crystal & space group & method & remark & result \\
\hline
LaWN3 & Pm & rev-vdW-DF2 & - & DOS near E$_{F}$ (about ±0.2 eV) 0.025 states/eV per atom \\
tetragonal BiHfTi$_{2}$ & P4/mmm, No. 123 & DFT-LDA & - & calculated VBM–CBM gap 0.00 eV \\
monoclinic Al$_{2}$Ga$_{2}$P$_{3}$Sb & Cm, No. 8 & DFT (PBEsol) & - & direction-averaged hole mass m$_{h}$ (harmonic mean) 0.227 mₑ; polycrystalline shear modulus in the Voigt-Reuss-Hill approximation 42.58 GPa; E$_{Hill}$ 107.3 GPa; highest zone-center phonon frequency of the computed cell 442.2 cm⁻¹; Hill-averaged Poisson ratio 0.260; empirical Vickers hardness estimate 6.429 GPa \\
tetragonal BrCl$_{4}$IRb$_{2}$Se & I4mm, No. 107 & DFT (PBEsol) & - & one-third of the trace of the high-frequency dielectric tensor 4.313; directionally averaged long-wavelength refractive index 2.077 \\
cubic Ca$_{4}$PoTe$_{3}$ & Pm-3m, No. 221 & HSE06 hybrid DFT & doubtful: it includes the strain energy of another functional's geometry & excess enthalpy over a mechanical mixture of Fm-3m CaPo and Fm-3m CaTe 4.188 meV/atom \\
cubic AgNiP & F-43m, No. 216 & PET-OMat-S (machine-learned potential) & - & polycrystalline shear modulus in the Voigt-Reuss-Hill approximation 16.97 GPa; E$_{Hill}$ 48.58 GPa; single-crystal elastic constant C11 160.8 GPa; single-crystal elastic constant C12 96.41 GPa; single-crystal elastic constant C44 10.73 GPa; Hill-averaged Poisson ratio 0.431 \\
tetragonal CuOSeY & P4/nmm, No. 129 & DFT-LDA & - & average volume per atom 15.3 Å^3/atom \\
monoclinic Au$_{2}$Cs$_{2}$KP$_{2}$Rb & Pm, No. 6 & r2SCAN+D3(BJ)-ATM & doubtful & one-third of the trace of the high-frequency dielectric tensor 6.196; directionally averaged long-wavelength refractive index 2.489 \\
tetragonal HfMo$_{3}$Nb$_{2}$ & P4/mmm, No. 123 & HISS & - & DOS near E$_{F}$ (about ±0.2 eV) 0.904 states/eV per atom \\
tetragonal InMoTi$_{2}$ & P4/mmm, No. 123 & r2SCAN meta-GGA & - & ρ$_{ab}$ (phonon-limited, 300 K) 35.37 μΩ-cm; phonon resistivity ρ$_{ph}$ parallel to c at T = 300 K 41.62 μΩ-cm; e-ph coupling constant 0.531; electronic mean free path ℓ at 300 K 4.833 nm \\
MnFeAl & P4/nmm & HSE06 hybrid DFT & - & magnetization M 2.24 μB/atom \\
rhombohedral AlBaGaPd & R3m, No. 160 & DFT (PBEsol) & doubtful & ρ$_{ab}$ (phonon-limited, 300 K) 70.38 μΩ-cm; phonon resistivity ρ$_{ph}$ parallel to c at T = 300 K 227.2 μΩ-cm; e-ph coupling constant 1.949; electronic mean free path ℓ at 300 K 2.435 nm \\